First-principles data

Task: estimate the DFT-r2SCAN result for CeNi2Sn2 (I4/mmm, #139).
Answer: net magnetization 0.01 Bohr magnetons per atom